Calculated properties

crystal, symmetry, system, theory, remark, result
ZnAlPS, Pmn21, temperature: 300, r²SCAN, -, "maximum directional lattice thermal conductivity at 300 K from the Boltzmann transport equation with r2SCAN 18.92 W/m·K; isotopically pure average lattice thermal conductivity at 300 K (r2SCAN, BTE) 18.08 W/m·K; four-phonon scattering fraction for heat-carrying modes at 300 K from the Boltzmann transport equation with r2SCAN 8.1 %; Λ at κ_cum/κ_L = 0.5 (r2SCAN phonon BTE, 300 K) 346.4 nm; κ_L along a at 300 K (BTE, r2SCAN) 18.92 W/m·K; lattice thermal conductivity along the b axis at 300 K (BTE, r2SCAN) 16.24 W/m·K"
SrCrReO6, "P312, no. 149", temperature: 300, HSE, without scattering by spins, "κ_ph at 300 K along the most thermally conductive direction, from the BTE at the HSE06 level 5.31 W/m·K; average lattice thermal conductivity without isotope scattering at 300 K from the Boltzmann transport equation using HSE06 4.63 W/m·K; κ_lat (a axis, 300 K, HSE06 BTE) 5.31 W/m·K; κ_lat along the b axis at 300 K from the phonon Boltzmann equation in HSE06 5.31 W/m·K; c-axis lattice thermal conductivity at 300 K from the Boltzmann transport equation with HSE06 3.23 W/m·K"
melilite-type Ba2MgGe2O7, -, -, r²SCAN, -, B_0 81 GPa
Mn2FeGa3, "Cmce, no. 64", -, r²SCAN, -, B_0 113 GPa
Th2Pd2In, "P4/mbm, no. 127", -, r²SCAN, -, ΔH_f -0.84 eV atom⁻¹
Ba2Zn, "I4/mmm, no. 139", -, rev-vdW-DF2, -, V/N 41.4 A^3/atom
rutile germanium(IV) oxide, -, -, "PBEsol, with HSE06's band energies", -, weighted electron mobility μ(m*_DOS/m_e)^(3/2) 58 cm²/Vs; electron mobility along [001] (tetragonal) or [0001] (trigonal or hexagonal) 510 cm²/Vs
AgAlSiTe4, I-4, -, r2SCAN+rVV10, -, ρ_calc 5.26 g/cm³; E_hull (compound itself excluded from the hull) -7 meV atom⁻¹; energy of cohesion 3.38 eV atom⁻¹
Sc7NCl12, R-3, -, "r2SCAN, with independent particles", -, film k at 248 nm 0.17; film refractive index at 248 nm 2.15
MgHg2ZnSe4, "I-4, no. 82", -, r2SCAN+rVV10, -, magnetic moment per atom 0.00 μB/atom
Zr4AsTe5, "P3m1, no. 156", -, r2SCAN+rVV10, -, shear modulus G 25 GPa; Young's modulus of elasticity 62 GPa
Co13Pt3, "P-6m2, no. 187", -, GGA-PBEsol, -, maximum local magnetic moment 1.75 μB; volume magnetization μ_0M 1.46 T; abs(P(E_F)) 67 %; energy gain of the FM state over the most stable alternative spin configuration 207 meV per magnetic atom
TaMnPd6, "P4/mmm, no. 123", -, r²SCAN, -, shear modulus G 86 GPa; Young's modulus of elasticity 223 GPa
Cd2GeTe4, "I-4, no. 82", -, "MPB, on r2SCAN+rVV10 with the gap of HSE06", -, minimum wavelength for anomalous GVD in a waveguide 1105 nm
MnCo8, "I4/mmm, no. 139", -, r2SCAN+rVV10, -, magnetic moment per atom 1.99 μB/atom
Gd3AlS6, Cmc21, -, "r2SCAN, with HSE06's ε∞", -, "maximum electromechanical coupling coefficient k_t² 0.1 %; largest g_33 over all crystal orientations 10.4 mV m/N; (e31,f²/ε)_max 0.4 GPa; largest squared coupling factor of the thickness-shear mode 0.2 %"